Computed values

We ran HSE06//r2SCAN+rVV10 on the reaction 1/2 F2(g) → F(surface) on initially bare Si0.5Ge0.5(100), with buckled dimers (p(2×2)), after adsorbing 3.3 F per nm² (1.23 nm^2 surface supercell) (remark: r2SCAN+rVV10 missed its lab check on metals; one random arrangement of the alloy) and found that its mean reaction energy between zero coverage and this coverage is -4.57 eV and its incremental reaction energy, averaged from 1.6 per nm² up to this coverage is -4.62 eV.
When gaseous SnMe3F is calculated with PBE0-D3(BJ), the interatomic distance between the central tin atom and the carbon atom of the ligand is 2.132 Å, the interatomic distance between the central tin atom and the fluorine atom of the ligand is 1.945 Å, the q_IAO of the central Sn is 1.47 e and the QTAIM charge on the central Sn is 1.84 e.
We ran HSE06 hybrid DFT on S on O's site in α-SnO (P4/nmm) (remark: this method missed its lab check) and found that its stable dopant charge state q (the only one) is 0.00 e.
We ran r2SCAN meta-GGA on Cl on O's site in amorphous In-Ga-Zn oxide (In:Ga:Zn = 4:1:1) (charge +1, as a chloride ion, with Cl bonded to In at 2.47 Å, In at 2.61 Å, In at 2.65 Å, In at 2.80 Å) (remark: a learned potential made the glass) and found that its highest harmonic frequency from a partial Hessian of the defect atoms only is 315 1/cm and its Bader effective charge of that Cl is -0.66 e.
When gaseous Fe(chd)(CO)2⁺ (doublet, cation of: dicarbonyl(1,3-cyclohexadiene)iron) is calculated with ωB97X-D3(BJ), the net Hirshfeld charge on the Fe atom is 0.13 e, the Hirshfeld charge on the 1,3-cyclohexadiene ligand is 0.60 e, the q_Hirshfeld per CO ligand is 0.13 e, the Hirshfeld spin population on the Fe atom is 1.07, the Hirshfeld spin population on the 1,3-cyclohexadiene ligand is -0.02 and the Hirshfeld-integrated spin density on each CO fragment is -0.02.
We ran GGA-PBEsol on the band of the Si-O stretch of OH bonded to Si (mixed with the bend of OH bonded to Si; motion of the slab's own bonds; 4 modes per cell) at the reacting site before the step O-H* + Hf(MeCp)2Me(OMe) → O-Hf(MeCp)2(OMe)* + CH4 on α-cristobalite SiO2(101) with 4.9 single silanols per nm² (1.6 nm² cell) (remark: such values missed their lab check in r2SCAN+rVV10) and found that its harmonic freq. (intensity-weighted avg.) is 905 1/cm.
We ran HSE06 on r2SCAN+rVV10 geometries on the antipolar o-phase of HfO2 with space group P 2_1/b 2_1/c 2_1/a (Pbca) (polar-phase (111) in-plane lattice, ε∥ = +3%, this phase in its lowest-energy epitaxial orientation) (remark: not checked against measurements) and found that its energy of the highest filled state with respect to the polar Pca2_1 film's, with the anions as the alignment reference is -0.04 eV and its ΔE_CBM vs polar Pca21 film (anion alignment) is -0.31 eV.
When the reaction Mo(CH2CHCH2)Cp(CO)2* → Mo(CH2CHCH2)Cp(CO)* + CO* on Mo(110) precovered with 4.6 O per nm² (cell cross-section 1.75 nm^2) is calculated with harmonic transition-state theory on RPBE//rev-vdW-DF2 (remark: may be too fast, as any rise to the separated fragments isn't counted), the log10 of the forward rate coefficient in s⁻¹ at 200 °C is 11.2, the log10 of the forward rate coefficient in s⁻¹ at 300 °C is 11.5, the log10 of the forward rate coefficient in s⁻¹ at 400 °C is 11.7 and the log₁₀ of the reaction probability per gas-surface collision at 300 °C, without blocking by the layer is 0.0.
We ran binary-encounter-Bethe (BEB) theory on Hartree-Fock orbitals with an ωB97M-V threshold on gaseous Hf(NEt2) (name: (diethylamido)hafnium) (remark: not checked against measurements; Hartree-Fock's electronic state may differ from DFT's) and found that its total electron impact ionisation cross-section at 50 eV is 18.6 Å², its total electron impact ionisation cross-section at 70 eV is 19.0 Å², its total electron impact ionisation cross-section at 100 eV is 18.1 Å², its total electron impact ionisation cross-section at 200 eV is 14.0 Å², its total electron impact ionisation cross-section at 500 eV is 8.06 Å² and its total electron impact ionisation cross-section at 1000 eV is 4.86 Å².
We ran B3LYP-D4/C-PCM on the third intermediate in the aqueous cleavage of the Si-N bond of Si(OH)2-NH in the ring Si(OH)2NH(SiH2NH)3 (a cluster model of silicon nitride) by HF2⁻ (3 further explicit waters, etchant at 1 mol/L, associative path; at this point: adduct) and found that its Si(central)–N(leaving) bond length is 2.010 Å, its silicon–fluorine distance in the new bond is 1.735 Å and its angle θ between the newly formed bond and the bond to the leaving group (LG) is 176 degrees.
We ran r2SCAN+rVV10//rev-vdW-DF2 on the reaction BCl3* → BCl2* + Cl* on Ru(0001) (remark: the same calculation in rev-vdW-DF2 missed its lab check) and found that its energy barrier for the surface reaction from the adsorbed initial state is 0.02 eV and its apparent activation energy relative to the gas-phase reactant is -2.01 eV.
We ran binary-encounter-Bethe (BEB) theory on Hartree-Fock orbitals with an ωB97M-V threshold on gaseous SiH3Et (name: ethylsilane) (remark: not checked against measurements) and found that its total electron impact ionisation cross-section at 100 eV is 9.39 Å², its total electron impact ionisation cross-section at 200 eV is 7.22 Å², its total electron impact ionisation cross-section at 500 eV is 4.12 Å² and its total electron impact ionisation cross-section at 1000 eV is 2.47 Å².